First-principles data

At the PBEsol+U+SOC level, CrPO5 (space group P4/n) shows a m_e* of 2.23 mₑ.
At the MGGAC level, Fe2Si8As3P5 (space group P1) shows a m_e* of 0.67 mₑ.
According to r2SCAN+D3(BJ)+SOC, monoclinic BaSr2Te3 (space group #15) (remark: doubtful) has a m_e* of 0.37 mₑ.
At the r2SCAN+D3(BJ) level, a two-dimensional (2D) nanosheet of monoclinic ordered W0.4Mo0.6S0.4Se1.6 (space group #8) (1L nanosheet) shows a m_e* of 0.46 mₑ.
According to PBEsol, monoclinic RbLiCuAs (space group #11) has a m_e* of 0.29 mₑ.
At the rev-vdW-DF2 level, a sheet of gamma-PdCl2 (space group P21/c) (4 layers) shows a m_e* of 0.67 mₑ.
At the LDA level, rhombohedral Cs4HgP2 (space group #166) shows a m_e* of 0.29 mₑ.
According to PBEsol, monoclinic ordered Zn0.2Cd0.8S0.4Te0.6 (space group #8) (remark: doubtful: the gap is so narrow that the bands may be inverted) has a m_e* of 0.06 mₑ.
At the LMBJ level, triclinic ordered Al0.75Ga1.25NP (space group #1) (remark: doubtful) shows a m_e* of 0.27 mₑ.
According to revTPSS, rhombohedral Cd2BiSbO6 (space group #146) has a m_e* of 0.76 mₑ.
At the PBEsol level, monoclinic LaY2Ga3N6 (space group #5) shows a m_e* of 0.62 mₑ.
According to r2SCAN+D3(BJ), trigonal ordered Al0.5Ga0.5GeS3 (space group #149) has a m_e* of 0.23 mₑ.
According to r2SCAN-L, orthorhombic K4IBrCl2F4 (space group #38) has a m_e* of 1.56 mₑ.
According to sX-LDA, trigonal Al2Si2P3Br3 (space group #157) has a m_e* of 1.24 mₑ.
At the r2SCAN+D3(BJ)+SOC level, Cs2AuBr7 (space group I4/mmm) shows a m_e* of 0.52 mₑ.
According to mBJ, monoclinic barium platinate (space group #12) has a m_e* of 1.22 mₑ.